Calculated properties

Q: What does r2SCAN meta-GGA give for TiMn2Pd8 (C2/m)?
A: The largest spin moment within a sphere is 4.12 μB.

Q: What does r2SCAN meta-GGA give for Cr3Mn2Ga2 (R-3m)?
A: The largest spin moment within a sphere is 3.55 μB.

Task: estimate the r2SCAN meta-GGA result for Mn2Ni3Ge (R-3m).
Answer: largest spin moment within a sphere 4.02 μB

Q: What does r2SCAN meta-GGA give for YSc2Hf (R3m)?
A: The largest spin moment within a sphere is 0.43 μB.

Task: estimate the r²SCAN+U result for Fe2PdO5 (C2/c).
Answer: largest spin moment within a sphere 3.82 μB and best other order less best altermagnet -6.8 meV per magnetic atom

Q: What does r2SCAN meta-GGA give for YV6Sn4 (R-3m)?
A: The largest spin moment within a sphere is 1.33 μB, the mean spin splitting in the top 1 eV of filled states is 0.144 eV, the mean spin splitting in the bottom 1 eV of empty states is 0.13 eV, the largest spin polarisation of a current is 48 % and the best other order less best altermagnet is 0.1 meV per magnetic atom.

Task: estimate the r2SCAN meta-GGA result for Hf2FeCo2IrAl2 (P-4m2).
Answer: largest spin moment within a sphere 1.22 μB

Q: What does r2SCAN meta-GGA give for V5RhPd4 (P4/mmm)?
A: The largest spin moment within a sphere is 1.37 μB.

Q: What does r²SCAN+U+rVV10 give for RbLiCoBr4 (P21/m)?
A: The largest spin moment within a sphere is 2.59 μB.

Task: estimate the r²SCAN+U result for SrBi4Cu3O12 (Im-3).
Answer: largest spin moment within a sphere 0.62 μB

Q: What does r²SCAN+U give for BaCrF5 (C2/c)?
A: The largest spin moment within a sphere is 2.38 μB, the mean spin splitting in the top 1 eV of filled states is 0.010 eV, the mean spin splitting in the bottom 1 eV of empty states is 0.002 eV and the best other order less best altermagnet is 0.0 meV per magnetic atom.

Q: What does r2SCAN meta-GGA give for antipovite (Cu5O2(PO4)2)?
A: The largest spin moment within a sphere is 0.65 μB.

Task: estimate the r²SCAN+U result for LiLa2FeO6 (R-3).
Answer: largest spin moment within a sphere 2.65 μB

Task: estimate the r²SCAN+U+rVV10 result for NH4Ti(C2O4)2·2H2O (P6_422).
Answer: largest spin moment within a sphere 0.72 μB

Task: estimate the r2SCAN meta-GGA result for NiAu5 (Amm2).
Answer: largest spin moment within a sphere 0.76 μB

Q: What does r²SCAN+U give for YWO4 (Cmmm)?
A: The largest spin moment within a sphere is 0.44 μB.

Task: estimate the r²SCAN+rVV10 result for Rb3NpSb3Se8 (R-3m).
Answer: largest spin moment within a sphere 3.07 μB

Task: estimate the r²SCAN+U result for Ca2NbMoO6 (C2/m).
Answer: largest spin moment within a sphere 1.65 μB

Q: What does r2SCAN meta-GGA give for NpZrN2Te (P2_1/m)?
A: The largest spin moment within a sphere is 2.53 μB.

Task: estimate the r²SCAN+U result for CuMgPt2O6 (Cmmm).
Answer: largest spin moment within a sphere 0.60 μB

Q: What does r2SCAN meta-GGA give for Cr2CoRh (Pmmm)?
A: The largest spin moment within a sphere is 2.75 μB.

Task: estimate the r²SCAN+U result for Ac2MnSnO6 (C2/m).
Answer: largest spin moment within a sphere 4.20 μB

Task: estimate the r2SCAN meta-GGA result for NiAs-type titanium(II) selenide (P6_3/mmc).
Answer: largest spin moment within a sphere 1.02 μB and best other order less best altermagnet -83 meV per magnetic atom

Q: What does r²SCAN+U give for Ba2BiCu3O6 (P4/mmm)?
A: The largest spin moment within a sphere is 0.60 μB.

Task: estimate the r²SCAN+U result for LiTiF4 (Cmmm).
Answer: largest spin moment within a sphere 0.69 μB

Task: estimate the r²SCAN+U result for CaCuPu2O8 (Cmmm).
Answer: largest spin moment within a sphere 1.93 μB

Task: estimate the r2SCAN meta-GGA result for Cr8Rh (I4/mmm).
Answer: largest spin moment within a sphere 2.61 μB and best other order less best altermagnet -408 meV per magnetic atom

Task: estimate the r2SCAN meta-GGA result for Zr4MnCu (P4/mcc).
Answer: largest spin moment within a sphere 3.07 μB

Q: What does r2SCAN meta-GGA give for Y2CoAs (Amm2)?
A: The largest spin moment within a sphere is 1.55 μB.

Task: estimate the r2SCAN meta-GGA result for CeRhGe (Pnma).
Answer: largest spin moment within a sphere 0.79 μB and best other order less best altermagnet -1.0 meV per magnetic atom

Task: estimate the r²SCAN+U result for Ac2CuO4 (I4/mmm).
Answer: largest spin moment within a sphere 0.60 μB

Task: estimate the r2SCAN meta-GGA result for Sc2CoAgSn2 (P3m1).
Answer: largest spin moment within a sphere 1.58 μB